DFT results

Compound & System & Method & Remark & Result \\
\hline
Ru(0001) (clean surface) & reaction AlMe2(OiPr) → C5H12AlO* + H* (by C-H scission; AlMe2(OiPr) = isopropoxodimethylaluminium), in-plane cell area 1.01 nm² & r²SCAN+rVV10 & not checked against measurements & energy of the adsorbed products relative to the separated reactants -3.48 eV \\
the reaction WO2I2* → WOI2* + O* on Si-terminated tetragonal WSi2(112) & - & RPBE//rev-vdW-DF2 & this method puts whole depositions too far uphill; the surface itself rearranges & Δ$_{r}$E for separately adsorbed species -0.10 eV \\
reaction cyclo[C(CH2CH3)(Si)CHCHCHCH]* → (EtCp)* + Si* on Si-terminated NiSi2(111) & - & RPBE//rev-vdW-DF2 & not checked against measurements & Δ$_{r}$E for separately adsorbed species -0.55 eV \\
W(110) (clean surface) & reaction Hf(NMe2)4 → C8H23HfN4* + H* (by C-H scission; Hf(NMe2)4 = tetrakis(dimethylamido)hafnium) at a full inhibitor layer of 2,2,6,6-tetramethyl-3,5-heptanedione (enol) (bound by Hthd → C11H19O2* + ½ H2; 1.3 per nm²), in-plane cell area 1.48 nm² & optB88-vdW//r²SCAN+rVV10 & not checked against measurements; other bonds change too & energy of the adsorbed products relative to the separated reactants -0.69 eV \\
*Al(CH$_{2}$CHCH$_{2}$)I$_{2}$ → *Al(CH$_{2}$CHCH$_{2}$)I + *I on the Al/Ir-terminated IrAl(110) facet & - & RPBE//rev-vdW-DF2 & this method puts whole depositions too far uphill & Δ$_{r}$E for separately adsorbed species -0.24 eV \\
CH$_{3}$C(CH$_{3}$)NC(CH$_{3}$)(O)O* → CH$_{3}$C(CH$_{3}$)N* + CH$_{3}$C(O)O* on Cu(111) & - & optB88-vdW//rev-vdW-DF2 & not checked against measurements & Δ$_{r}$E for separately adsorbed species -1.25 eV \\
amorphous SiO2 with 4.1 OH per nm² & reaction O-H* + O-AlMeCl* → (O)2AlCl* + CH4 (later ligand exchange; following O-H* + AlMe2Cl → O-AlMeCl* + CH4; the grafted Al is bonded to one O and one OH of the surface), 1.45 nm² cell & RPBE//r²SCAN+rVV10 & not checked against measurements; one patch of a glass that a learned potential made & E$_{rxn}$ to fully separated products -0.21 eV; best-site reaction energy, products separated -0.30 eV; pre-desorption reaction energy (to adsorbed products) -0.19 eV; product desorption energy -0.02 eV \\
CH$_{3}$NH$_{2}$* dissociation into CH$_{3}$* and NH$_{2}$* on the Al/Co-terminated CoAl(110) surface & - & rev-vdW-DF2 & not checked against measurements & Δ$_{r}$E for separately adsorbed species -0.40 eV \\
reaction AlI* → Al* + I* on Al/Ni-terminated NiAl(110) precovered with 3.2 I per nm² & slab cell with a surface area of 0.94 nm² & RPBE//rev-vdW-DF2 & this method puts whole depositions too far uphill & Δ$_{r}$E for separately adsorbed species 0.96 eV \\
SiH$_{2}$OH* → SiH$_{2}$* + OH* on Mo(321) & - & r²SCAN+rVV10//rev-vdW-DF2 & not checked against measurements & Δ$_{r}$E for separately adsorbed species -0.71 eV \\
clean Si(001)-(2×1) surface & reaction C (adatom) + Si (top layer) → C (top layer) + Si (adatom) (an adatom's exchange into the top layer), in-plane supercell area 2.36 nm² & r²SCAN+rVV10 & not checked against measurements & energy of the products relative to the reactants -0.43 eV \\
HCl(ads) + O(ads) → OH(ads) + Cl(ads) on Ni/Si-terminated NiSi(111) & - & RPBE//rev-vdW-DF2 & not checked against measurements & Δ$_{r}$E for separately adsorbed species -1.47 eV \\
elementary step H$_{2}$O* + Cl* → HCl* + OH* on Al/Sc-terminated Al$_{3}$Sc(111) & - & optB88-vdW//rev-vdW-DF2 & not checked against measurements & Δ$_{r}$E for separately adsorbed species 0.60 eV \\
formation of Mo(NH$_{2}$)(CO)$_{3}$* and H* from Mo(NH$_{3}$)(CO)$_{3}$* on the Mo/N-terminated β-Mo$_{2}$N(001) slab & - & rev-vdW-DF2 & this method puts whole depositions too far uphill & Δ$_{r}$E for separately adsorbed species -0.26 eV \\
SiCl* → Cl* + Si* on Rh(111) & - & optB88-vdW//rev-vdW-DF2 & not checked against measurements & Δ$_{r}$E for separately adsorbed species 0.11 eV \\
the reaction BH2OC(CH3)(CHC(CH3)(O))* → BHOC(CH3)(CHC(CH3)(O))* + H* on Ni(111) & - & RPBE//rev-vdW-DF2 & not checked against measurements & Δ$_{r}$E for separately adsorbed species -0.55 eV \\
dissociation of adsorbed SiHI$_{2}$ into adsorbed SiI$_{2}$ and an adsorbed H atom on Si-terminated MnP-type RhSi(011) (axes b < a < c) & - & RPBE//rev-vdW-DF2 & not checked against measurements & Δ$_{r}$E for separately adsorbed species -0.15 eV \\
clean (100) surface of TiN & reaction MoF6 → MoF5* + F* at a full inhibitor layer of acetic acid (bound by AcOH → C2H3O2* + ½ H2; 5.6 per nm²), in-plane cell area 1.78 nm² & r²SCAN+rVV10 & not checked against measurements; other bonds change too; the inhibitors move aside, over an unknown barrier & energy of the adsorbed products relative to the separated reactants -1.79 eV \\
*OSiO → *SiO + *O on theta-CuAl$_{2}$(001) (Al-terminated) & - & optB88-vdW//rev-vdW-DF2 & not checked against measurements; the surface itself rearranges & Δ$_{r}$E for separately adsorbed species -0.08 eV \\
Ti(C$_{2}$H$_{4}$)Br$_{3}$* → TiBr$_{3}$* + C$_{2}$H$_{4}$* on Al-terminated Al$_{3}$Ti(110) & - & RPBE//rev-vdW-DF2 & this method puts whole depositions too far uphill; the program warned about an electronic state & Δ$_{r}$E for separately adsorbed species 0.32 eV \\
reaction Ir(EtCp)(CO)2* → Ir(EtCp)(CO)* + CO* on Ir(111) & - & RPBE//rev-vdW-DF2 & this method puts whole depositions too far uphill & Δ$_{r}$E for separately adsorbed species -1.18 eV \\
Si(100)-(2×1), with one Cl on each dimer atom & etch step (*Si)SiCl3 + *Si-Cl → *Si-*Si + SiCl4(g), where the two that stay were already bonded before the step (SiCl4 leaving, with a neighbour's Cl; once the site has reacted with 2 HCl), 1.18 nm² cell & HSE06-D3(BJ)//r²SCAN+rVV10 & r2SCAN+rVV10 missed its lab check on desorption; includes the strain of a crowded layer & ΔE to the separated products 1.35 eV; E$_{des}$ of the gaseous product 0.53 eV \\
otherwise bare Si(111) (2×2) adatom surface & reaction Cl* + H* → HCl(g) (recombinative desorption) at an adatom and the nearest rest atom (Si-Cl and Ge-H), in-plane supercell area 1.54 nm² & RPBE//r²SCAN+rVV10 & not checked against measurements & E$_{rxn}$ to fully separated products 1.72 eV; pre-desorption reaction energy (to adsorbed products) 1.66 eV; product desorption energy 0.06 eV \\
surface decomposition of SiBr$_{3}$I* to SiBr$_{2}$I* + Br* on the Si termination of Mo$_{3}$Si(110) & - & rev-vdW-DF2 & not checked against measurements & Δ$_{r}$E for separately adsorbed species -1.65 eV \\